DFT results

| Compound | Symmetry | System | measured | Functional | Remark | Result |
|---|---|---|---|---|---|---|
| h-BN-type ZnO | - | - | ZnO (P63mc): band gap 3.37 eV (300 K) | GW (G0W0 from PBEsol) | - | computed E_gap 2.39 eV |
| Ti3Sn | Pm-3m, No. 221 | ε = +1% along [111], all other strain components zero | - | rSCAN | doubtful | mean magnitude of the group velocity on the Fermi surface 1.868 10⁵ m/s |
| NiFe2ZnN | P4/mmm, No. 123 | - | - | MACE-MPA-0 (machine-learned potential) | - | lowest ω_opt(Γ) (< 0 if imaginary) 91.06 cm-1 |
| KScO2 | R3m, No. 160 | - | - | HSE06 hybrid DFT | - | computed minimum direct energy gap 6.066 eV |